First-principles data

Al(CH3)3F* → Al(CH3)2F* + CH3* on Ru(0001) was studied in harmonic transition-state theory on optB88-vdW//rev-vdW-DF2 (remark: the same calculation in rev-vdW-DF2 missed its lab check on barriers; a bond is so stretched that an adsorbate may be little more than its pieces; a pose with a barely broken bond is lower; a reactant or product has no intact minimum), where its log10 of the forward rate coefficient in s⁻¹ at 200 °C equals 11.7, its log10 of the forward rate coefficient in s⁻¹ at 300 °C equals 11.8 and its log10 of the forward rate coefficient in s⁻¹ at 400 °C equals 11.8.
Within harmonic transition-state theory on optB88-vdW//rev-vdW-DF2, the Mo(CH2CHCH2)* + O* → Mo(CH2CCH2)* + OH* step on the (321) surface of Mo (remark: the same calculation in rev-vdW-DF2 missed its lab check on barriers) is found to have a log10 k_fwd (s⁻¹ per site, unit coverages) at 200 °C of -2.4, a log10 k_fwd (s⁻¹ per site, unit coverages) at 300 °C of 0.3, a log10 k_fwd (s⁻¹ per site, unit coverages) at 400 °C of 2.2 and a log10 of the backward rate constant in site⁻¹ s⁻¹ at 300 °C and unit coverages of 5.2.